Simulation summary

Ba2SrCaSb2 in P-4m2 by HISS (remark: doubtful: the average over energy may be far from the value at the Fermi level itself, and can even change the other way) => DOS within ~0.2 eV of EF 1.454 states/eV per atom
MgIn3 in Pm-3m by SCAN => DOS within ~0.2 eV of EF 0.338 states/eV per atom
VRuCo2 in P4/mmm by BEEF-vdW => DOS within ~0.2 eV of EF 1.059 states/eV per atom, average band velocity magnitude at EF 3.118 10⁵ m/s, GH 132.9 GPa, Young's modulus (Voigt–Reuss–Hill average) 338.1 GPa, C11 351.0 GPa, C12 213.2 GPa
La3AuN3 in P4/mmm by vdW-DF => DOS within ~0.2 eV of EF 0.296 states/eV per atom